DFT results

An In atom (neighbours O at 2.06, 2.08, 2.10, 2.19 and 2.20 Å; nearest metal Ga at 3.24 Å; 2.18 Å from the defect) at an O vacancy (charge +2; the missing O was bonded to 4 In; nearest metals In at 2.2 Å, In at 2.4 Å, In at 2.7 Å, In at 2.7 Å and In at 3.3 Å) in amorphous In-Ga oxide (In:Ga = 3:1) was studied in HSE06 ΔSCF on r²SCAN geometries (remark: not checked against measurements; a learned potential made the glass; includes a lasting rearrangement of the glass; without the cell's charged background, about 0.2 eV higher per unit of positive charge), where its In 3d core-level shift (CLS) from the mean In binding energy in the pristine film equals 0.43 eV.